DFT results

Crystal & Symmetry & Functional & Remark & Result & lab value \\
\hline
Mn3O4 & I4_1/amd, tetragonal & HSEsol & - & highest vibrational frequency at Γ including longitudinal-transverse optical splitting 734 cm^-1 & - \\
ZnMn2O4 & I41/amd & BLYP & - & highest vibrational frequency at Γ including longitudinal-transverse optical splitting 651 cm^-1 & - \\
beta-MnS & - & HSE06 & - & highest vibrational frequency at Γ including longitudinal-transverse optical splitting 345 cm^-1; longitudinal optical phonon frequency at the Γ point 345 cm^-1 & - \\
rutile RuO2 & - & LDA & the same as without the splitting, since it is a metal in LDA & highest vibrational frequency at Γ including longitudinal-transverse optical splitting 740 cm^-1 & - \\
AlB2-type MgB2 & - & PBE+D3 & the same as without the splitting, since it is a metal in PBE+D3 & highest vibrational frequency at Γ including longitudinal-transverse optical splitting 700 cm^-1 & - \\
AlSb & F-43m, cubic & r²SCANh & - & highest vibrational frequency at Γ including longitudinal-transverse optical splitting 339 cm^-1; longitudinal optical phonon frequency at the Γ point 339 cm^-1 & zone-centre LO phonon 339.9 cm⁻¹ (298 K, Raman scattering) \\
AlTa4C3 & P6_3/mmc, hexagonal & r²SCAN+D4 & the same as without the splitting, since it is a metal in r²SCAN+D4 & highest vibrational frequency at Γ including longitudinal-transverse optical splitting 718 cm^-1 & - \\
WOCl4 & I4, tetragonal & RPBE & - & highest vibrational frequency at Γ including longitudinal-transverse optical splitting 1009 cm^-1 & - \\
Al2MgO4 spinel & - & r²SCAN0 & - & highest vibrational frequency at Γ including longitudinal-transverse optical splitting 884 cm^-1 & - \\
ZrRb2F6 & P-3m1, trigonal & r2SCAN & - & highest vibrational frequency at Γ including longitudinal-transverse optical splitting 583 cm^-1 & - \\
zero-dimensional perovskite PbCs4Br6 & R-3c, rhombohedral & revPBE+D3 & - & highest vibrational frequency at Γ including longitudinal-transverse optical splitting 124 cm^-1 & - \\
PbF2 & Fm-3m, cubic & r2SCAN & - & highest vibrational frequency at Γ including longitudinal-transverse optical splitting 329 cm^-1; longitudinal optical phonon frequency at the Γ point 329 cm^-1 & zone-centre LO phonon 337 cm⁻¹ (β) \\
CsCl-type TlBr & Pm-3m & HSE06+D3 & - & highest vibrational frequency at Γ including longitudinal-transverse optical splitting 115 cm^-1; longitudinal optical phonon frequency at the Γ point 115 cm^-1 & zone-centre LO phonon 101 cm⁻¹ (infrared reflectivity oscillator fit) \\
xenotime YPO4 & - & HSE06 & - & highest vibrational frequency at Γ including longitudinal-transverse optical splitting 1202 cm^-1 & - \\
3R-GaCuO2 & - & HSE06+D3 & - & highest vibrational frequency at Γ including longitudinal-transverse optical splitting 787 cm^-1 & - \\
wurtzite GaN & P63mc & LDA & - & highest vibrational frequency at Γ including longitudinal-transverse optical splitting 736 cm^-1 & zone-centre LO phonon 741 cm⁻¹ (E1, Raman) \\
ErPO4 & I41/amd & r2SCAN & - & highest vibrational frequency at Γ including longitudinal-transverse optical splitting 1188 cm^-1 & - \\
Li3NiCoMnO6 & C2 & revPBE & - & highest vibrational frequency at Γ including longitudinal-transverse optical splitting 602 cm^-1 & - \\
SrBi2Nb2O9 & Cmc21 & r²SCAN+rVV10 & - & highest vibrational frequency at Γ including longitudinal-transverse optical splitting 894 cm^-1 & - \\
delafossite CuLaO2 & R-3m, rhombohedral & revPBE & - & highest vibrational frequency at Γ including longitudinal-transverse optical splitting 648 cm^-1 & - \\
inverse spinel Fe3O4 & - & vdW-DF-cx & the same as without the splitting, since it is a metal in vdW-DF-cx & highest vibrational frequency at Γ including longitudinal-transverse optical splitting 624 cm^-1 & - \\
Cs2SO4 & Pnma, orthorhombic & r²SCAN+rVV10 & - & highest vibrational frequency at Γ including longitudinal-transverse optical splitting 1153 cm^-1 & - \\
YbTe & Fm-3m, cubic & r²SCAN+rVV10 & the same as without the splitting, since it is a metal in r²SCAN+rVV10 & highest vibrational frequency at Γ including longitudinal-transverse optical splitting 123 cm^-1 & zone-centre LO phonon 145 cm⁻¹ (IR) \\
AlTa2C MAX phase & P6_3/mmc, hexagonal & optB88-vdW & the same as without the splitting, since it is a metal in optB88-vdW & highest vibrational frequency at Γ including longitudinal-transverse optical splitting 652 cm^-1 & - \\
Be & P63/mmc & revPBE & the same as without the splitting, since it has no polar mode & highest vibrational frequency at Γ including longitudinal-transverse optical splitting 679 cm^-1 & - \\
Ti2AlC MAX phase & P63/mmc & MS2 & the same as without the splitting, since it is a metal in MS2 & highest vibrational frequency at Γ including longitudinal-transverse optical splitting 660 cm^-1 & - \\
LaVO4 & P21/c & revPBE & - & highest vibrational frequency at Γ including longitudinal-transverse optical splitting 892 cm^-1 & - \\
tetragonal BiOBr & - & PBE & it relaxed far from the starting structure & highest vibrational frequency at Γ including longitudinal-transverse optical splitting 493 cm^-1 & - \\
fluorite CdF2 & - & B3LYP & - & highest vibrational frequency at Γ including longitudinal-transverse optical splitting 376 cm^-1; longitudinal optical phonon frequency at the Γ point 376 cm^-1 & zone-centre LO phonon 381 cm⁻¹ (fluorite, far-IR reflectance) \\
B2 CsI & - & BLYP & - & highest vibrational frequency at Γ including longitudinal-transverse optical splitting 72.4 cm^-1; longitudinal optical phonon frequency at the Γ point 72.4 cm^-1 & zone-centre LO phonon 87 cm⁻¹ (CsCl structure, 298 K, inelastic neutron scattering) \\
wolframite-type WMgO4 & P2/c, monoclinic & revPBE+D3 & - & highest vibrational frequency at Γ including longitudinal-transverse optical splitting 900 cm^-1 & - \\
scheelite-type MoPbO4 & - & LDA & - & highest vibrational frequency at Γ including longitudinal-transverse optical splitting 888 cm^-1 & - \\